r2SCAN run on AlGa2Au6 (P-62m, #189) finished: free-carrier plasma energy without interband screening = 6.87 eV, minimum unscreened plasma energy over polarizations = 6.61 eV, plasmonic figure of merit −ε′/ε″ at 633 nm = 1.0, solar absorptivity of the opaque material = 19 %, daylight transmittance of a 10 nm film = 20 %, hyperbolic bandwidth = 0.00 eV
r2SCAN run on Zr2ScGe2 (P4/mbm, #127) finished: free-carrier plasma energy without interband screening = 2.41 eV, minimum unscreened plasma energy over polarizations = 2.23 eV, lowest plasmon energy = 16.96 eV, solar absorptivity of the opaque material = 49 %, daylight transmittance of a 10 nm film = 25 %, hyperbolic bandwidth = 0.00 eV
r2SCAN+rVV10 run on V2CTe2 (P-3m1, #164) finished: free-carrier plasma energy without interband screening = 2.27 eV, minimum unscreened plasma energy over polarizations = 0.80 eV, lowest plasmon energy = 6.57 eV, solar absorptivity of the opaque material = 50 %, daylight transmittance of a 10 nm film = 29 %, hyperbolic bandwidth = 0.00 eV
r2SCAN run on Mn2CrTi (Fm-3m, #225) finished: free-carrier plasma energy without interband screening = 5.19 eV, lowest plasmon energy = 8.83 eV, plasmonic figure of merit −ε′/ε″ at 633 nm = 0.34, solar absorptivity of the opaque material = 41 %, daylight transmittance of a 10 nm film = 28 %, ⟨ε_2^inter⟩ (800–2500 nm) = 28
r2SCAN run on In4CuRh5 (P4/mmm, #123) finished: free-carrier plasma energy without interband screening = 3.82 eV, minimum unscreened plasma energy over polarizations = 3.04 eV, lowest plasmon energy = 12.66 eV, plasmonic figure of merit −ε′/ε″ at 633 nm = 0.10, solar absorptivity of the opaque material = 43 %, daylight transmittance of a 10 nm film = 27 %
r2SCAN run on AuPtZrMg (F-43m, #216) finished: free-carrier plasma energy without interband screening = 5.84 eV, lowest plasmon energy = 12.43 eV, plasmonic figure of merit −ε′/ε″ at 633 nm = 0.39, solar absorptivity of the opaque material = 38 %, daylight transmittance of a 10 nm film = 42 %, ⟨ε_2^inter⟩ (800–2500 nm) = 28
r2SCAN run on ScRuSn (I4/mmm) finished: free-carrier plasma energy without interband screening = 3.18 eV, minimum unscreened plasma energy over polarizations = 1.60 eV, lowest plasmon energy = 14.26 eV, solar absorptivity of the opaque material = 50 %, daylight transmittance of a 10 nm film = 17 %, hyperbolic bandwidth = 0.01 eV
r2SCAN run on CuPd3Ca2Si4 (P-4m2, #115) finished: free-carrier plasma energy without interband screening = 5.48 eV, minimum unscreened plasma energy over polarizations = 4.41 eV, lowest plasmon energy = 15.09 eV, plasmonic figure of merit −ε′/ε″ at 633 nm = 1.0, solar absorptivity of the opaque material = 31 %, daylight transmittance of a 10 nm film = 40 %
r2SCAN run on Zn6AuAg5 (Cmmm, #65) finished: free-carrier plasma energy without interband screening = 8.70 eV, minimum unscreened plasma energy over polarizations = 8.53 eV, plasmonic figure of merit −ε′/ε″ at 633 nm = 2.3, solar absorptivity of the opaque material = 17 %, daylight transmittance of a 10 nm film = 41 %, hyperbolic bandwidth = 0.00 eV
r2SCAN run on MoTi (Pmmn, #59) finished: free-carrier plasma energy without interband screening = 4.79 eV, minimum unscreened plasma energy over polarizations = 2.87 eV, lowest plasmon energy = 10.28 eV, plasmonic figure of merit −ε′/ε″ at 633 nm = 0.09, solar absorptivity of the opaque material = 36 %, daylight transmittance of a 10 nm film = 16 %
r2SCAN run on Sn4In2NiSc2 (Cmmm, #65) finished: free-carrier plasma energy without interband screening = 4.64 eV, minimum unscreened plasma energy over polarizations = 3.20 eV, lowest plasmon energy = 13.66 eV, plasmonic figure of merit −ε′/ε″ at 633 nm = 0.08, solar absorptivity of the opaque material = 37 %, daylight transmittance of a 10 nm film = 20 %
r2SCAN+U run on Rh4Cu3LaO12 (Im-3, #204) finished: free-carrier plasma energy without interband screening = 1.56 eV, lowest plasmon energy = 23.50 eV, solar absorptivity of the opaque material = 68 %, daylight transmittance of a 10 nm film = 37 %, ⟨ε_2^inter⟩ (800–2500 nm) = 5.8
r2SCAN run on Al5InSr3Ba2 (P-6m2, #187) finished: free-carrier plasma energy without interband screening = 2.26 eV, lowest plasmon energy = 10.41 eV, solar absorptivity of the opaque material = 45 %, daylight transmittance of a 10 nm film = 30 %, hyperbolic bandwidth = 0.00 eV, ⟨ε_2^inter⟩ (800–2500 nm) = 32
r2SCAN run on SnPd6Zr (P4/mmm, #123) finished: free-carrier plasma energy without interband screening = 3.36 eV, minimum unscreened plasma energy over polarizations = 3.19 eV, solar absorptivity of the opaque material = 40 %, daylight transmittance of a 10 nm film = 12 %, hyperbolic bandwidth = 0.00 eV, ⟨ε_2^inter⟩ (800–2500 nm) = 31
r2SCAN run on V6YGe6 (Immm, #71) finished: free-carrier plasma energy without interband screening = 2.43 eV, minimum unscreened plasma energy over polarizations = 1.93 eV, lowest plasmon energy = 18.90 eV, solar absorptivity of the opaque material = 47 %, daylight transmittance of a 10 nm film = 28 %, hyperbolic bandwidth = 0.00 eV
r2SCAN run on Ru5Nb2GeB2 (P4/mbm, #127) finished: free-carrier plasma energy without interband screening = 3.41 eV, minimum unscreened plasma energy over polarizations = 1.56 eV, lowest plasmon energy = 14.72 eV, solar absorptivity of the opaque material = 46 %, daylight transmittance of a 10 nm film = 14 %, hyperbolic bandwidth = 0.07 eV
r2SCAN run on ZnCu2Sr (Pmmn, #59) finished: free-carrier plasma energy without interband screening = 5.65 eV, minimum unscreened plasma energy over polarizations = 2.77 eV, lowest plasmon energy = 10.24 eV, plasmonic figure of merit −ε′/ε″ at 633 nm = 1.2, solar absorptivity of the opaque material = 28 %, daylight transmittance of a 10 nm film = 44 %
r2SCAN run on Sr4Cu2Au5 (P2/m) finished: free-carrier plasma energy without interband screening = 3.72 eV, minimum unscreened plasma energy over polarizations = 3.30 eV, lowest plasmon energy = 7.96 eV, plasmonic figure of merit −ε′/ε″ at 633 nm = 0.35, solar absorptivity of the opaque material = 43 %, daylight transmittance of a 10 nm film = 39 %
r2SCAN run on ZrMo2 (P63/mmc) finished: free-carrier plasma energy without interband screening = 4.30 eV, minimum unscreened plasma energy over polarizations = 4.23 eV, lowest plasmon energy = 10.16 eV, plasmonic figure of merit −ε′/ε″ at 633 nm = 0.15, solar absorptivity of the opaque material = 36 %, daylight transmittance of a 10 nm film = 15 %
r2SCAN run on RhTiHf (P4/mmm, #123) finished: free-carrier plasma energy without interband screening = 3.81 eV, minimum unscreened plasma energy over polarizations = 3.26 eV, lowest plasmon energy = 9.90 eV, solar absorptivity of the opaque material = 41 %, daylight transmittance of a 10 nm film = 17 %, hyperbolic bandwidth = 0.00 eV
r2SCAN run on ZrPt9Al2 (P4/mmm) finished: free-carrier plasma energy without interband screening = 3.52 eV, minimum unscreened plasma energy over polarizations = 3.28 eV, lowest plasmon energy = 21.29 eV, solar absorptivity of the opaque material = 42 %, daylight transmittance of a 10 nm film = 11 %, hyperbolic bandwidth = 0.00 eV
r2SCAN run on LaScRh (P4/nmm) finished: free-carrier plasma energy without interband screening = 4.00 eV, minimum unscreened plasma energy over polarizations = 3.57 eV, lowest plasmon energy = 12.19 eV, solar absorptivity of the opaque material = 46 %, daylight transmittance of a 10 nm film = 25 %, hyperbolic bandwidth = 0.00 eV
r2SCAN run on Zn2Rh5Hf (I4/mmm, #139) finished: free-carrier plasma energy without interband screening = 4.05 eV, minimum unscreened plasma energy over polarizations = 3.59 eV, lowest plasmon energy = 20.85 eV, plasmonic figure of merit −ε′/ε″ at 633 nm = 0.09, solar absorptivity of the opaque material = 36 %, daylight transmittance of a 10 nm film = 14 %
r2SCAN run on Au2Pd2V (I4/mmm, #139) finished: free-carrier plasma energy without interband screening = 4.84 eV, plasmonic figure of merit −ε′/ε″ at 633 nm = 0.40, solar absorptivity of the opaque material = 32 %, daylight transmittance of a 10 nm film = 21 %, ⟨ε_2^inter⟩ (800–2500 nm) = 49
r2SCAN run on MgPtTe (F-43m) finished: free-carrier plasma energy without interband screening = 2.49 eV, lowest plasmon energy = 15.90 eV, solar absorptivity of the opaque material = 64 %, daylight transmittance of a 10 nm film = 41 %, ⟨ε_2^inter⟩ (800–2500 nm) = 8.7
r2SCAN run on Ba3CaNi (Pm-3m) finished: free-carrier plasma energy without interband screening = 2.61 eV, lowest plasmon energy = 6.52 eV, plasmonic figure of merit −ε′/ε″ at 633 nm = 0.68, solar absorptivity of the opaque material = 41 %, daylight transmittance of a 10 nm film = 42 %, ⟨ε_2^inter⟩ (800–2500 nm) = 27
r2SCAN run on Zn5Pt2Rh (I4/mmm, #139) finished: free-carrier plasma energy without interband screening = 5.76 eV, minimum unscreened plasma energy over polarizations = 5.48 eV, lowest plasmon energy = 14.42 eV, plasmonic figure of merit −ε′/ε″ at 633 nm = 0.50, solar absorptivity of the opaque material = 37 %, daylight transmittance of a 10 nm film = 31 %
r2SCAN run on Au2Y3Ca (Pmc2_1, #26) finished: free-carrier plasma energy without interband screening = 2.16 eV, minimum unscreened plasma energy over polarizations = 1.42 eV, lowest plasmon energy = 11.95 eV, plasmonic figure of merit −ε′/ε″ at 633 nm = 0.14, solar absorptivity of the opaque material = 48 %, daylight transmittance of a 10 nm film = 34 %
r2SCAN run on Rh5BaP3 (Cmcm, #63) finished: free-carrier plasma energy without interband screening = 1.96 eV, minimum unscreened plasma energy over polarizations = 1.79 eV, lowest plasmon energy = 18.54 eV, solar absorptivity of the opaque material = 46 %, daylight transmittance of a 10 nm film = 22 %, hyperbolic bandwidth = 0.00 eV
r2SCAN run on Zn2Ag2Sr (I4/mmm, #139) finished: free-carrier plasma energy without interband screening = 5.78 eV, minimum unscreened plasma energy over polarizations = 5.28 eV, lowest plasmon energy = 8.54 eV, plasmonic figure of merit −ε′/ε″ at 633 nm = 1.4, solar absorptivity of the opaque material = 22 %, daylight transmittance of a 10 nm film = 33 %
r2SCAN run on InMg2Sr (Cmcm, #63) finished: free-carrier plasma energy without interband screening = 3.57 eV, minimum unscreened plasma energy over polarizations = 3.11 eV, lowest plasmon energy = 10.59 eV, plasmonic figure of merit −ε′/ε″ at 633 nm = 0.32, solar absorptivity of the opaque material = 37 %, daylight transmittance of a 10 nm film = 30 %
r2SCAN run on Ag4ScLa5 (P4/mmm, #123) finished: free-carrier plasma energy without interband screening = 3.38 eV, minimum unscreened plasma energy over polarizations = 2.24 eV, lowest plasmon energy = 10.82 eV, plasmonic figure of merit −ε′/ε″ at 633 nm = 0.25, solar absorptivity of the opaque material = 39 %, daylight transmittance of a 10 nm film = 31 %